Calculated properties

r2SCAN+rVV10 predicts that ZnCuBr4 (No. 82) has a saturation magnetization of 0.068 T.
r2SCAN+rVV10 gives ordered Ga0.5Al0.5Cl2 (No. 52) a ΔE(VB1–VB2) of 0.00 eV.
r2SCAN shifted to the HSE06 gap gives Ba5Ge2N6 (No. 15) a theoretical E_onset − Eg of 0.32 eV, an energy at which direct absorption first reaches 10 per micrometre of 3.21 eV, a direct absorption coefficient at 589 nm of 0.00 per μm and an ideal solar conversion efficiency of a 0.5 micron thick PV cell without phonon-assisted absorption of 10.8 %.
DFT (r2SCAN) predicts that In2Ir5B4 (No. 8) has an Ir 5d electron count per atom (filled states) of 7.8, an iridium 5d band centre (filled states only, Fermi level at zero) of -4.37 eV, an In 5s electron count per atom (filled states) of 1.0, an indium 5s band centre (filled states only, Fermi level at zero) of -6.70 eV, an In 5p electron count per atom (filled states) of 1.8 and an indium 5p band centre (filled states only, Fermi level at zero) of -5.05 eV.